| crystal | symmetry | theory | result |
|---|---|---|---|
| KNiVO$_4$·H$_2$O | Pmn2$_1$ | r²SCAN+U | electron effective mass along c 11 mₑ; conduction-band effective mass along b 24 mₑ; conduction-band effective mass along a 31 mₑ |
| Ca2 Cu1 Ir1 N1 | P4/mmm | r²SCAN | unscreened plasma frequency 4.75 eV; r.m.s. Fermi speed 6.67 ×10⁵ m/s; figure of merit ρ$_{0λ}$ 15.4 ×10⁻¹⁶ Ω m²; ω$_p$,min 2.99 eV; largest principal value of ω$_p$ 7.07 eV; ρλ product along the best axis 7.32 ×10⁻¹⁶ Ω m² |